DFT results

Compound	Space group	System	Method	Result
monoclinic As$_{2}$Te$_{3}$	-	Hf-on-As substitution, Wyckoff letter i, multiplicity 4, bonded to 6 Te, mean bond length 2.87 Å	HSE06	nearest-neighbour distance d$_{NN}$ of Hf (neighbour: Te), charge +1 2.84 Å; off-center distance of the Hf dopant, charge state +1 0.23 Å
2H-MoTe2	P63/mmc	Hf on Mo's site	DD-RSH-CAM	nearest-neighbour distance d$_{NN}$ of Hf (neighbour: Te), charge 0 2.82 Å; off-center distance of the Hf dopant, charge state 0 0.03 Å; nearest-neighbour distance d$_{NN}$ of Hf (neighbour: Te), charge -1 2.82 Å; off-center distance of the Hf dopant, charge state -1 0.04 Å; nearest-neighbour distance d$_{NN}$ of Hf (neighbour: Te), charge -2 2.82 Å; off-center distance of the Hf dopant, charge state -2 0.01 Å